Calculated properties

Compound	Symmetry	Case	Theory	Remark	Result
YCu2Ge2	I4/mmm, no. 139	r2SCAN-relaxed structure	LAK + Boltzmann transport with a constant relaxation time	the same calculation in r2SCAN missed its lab check on Hall coefficients for a constant mean free path	ordinary Hall coefficient R_0 at 295 K in a weak field parallel to a (negative for electron-like carriers) 1.05 ×10⁻¹⁰ m³/C; 295 K low-field ordinary Hall coefficient (B along c, electrons negative, holes positive) -0.059 ×10⁻¹⁰ m³/C; ordinary R_H at 295 K (low-field limit, directional average, negative if electron-like) 0.682 ×10⁻¹⁰ m³/C
YAu	Cmcm, no. 63	r²SCAN meta-GGA geometry, axes labelled b, c, a from longest to shortest	PBEsol + Boltzmann transport with a constant relaxation time	the same calculation in r2SCAN missed its lab check on Hall coefficients for a constant mean free path; the mean Hall coefficient's sign depends on the scattering that is assumed	ordinary Hall coefficient R_0 at 295 K in a weak field parallel to a (negative for electron-like carriers) -5.81 ×10⁻¹⁰ m³/C; ordinary R_H at 295 K (H ∥ b, low-field limit, negative if electron-like) 0.147 ×10⁻¹⁰ m³/C; 295 K low-field ordinary Hall coefficient (B along c, electrons negative, holes positive) 4.54 ×10⁻¹⁰ m³/C; ordinary R_H at 295 K (low-field limit, directional average, negative if electron-like) -0.374 ×10⁻¹⁰ m³/C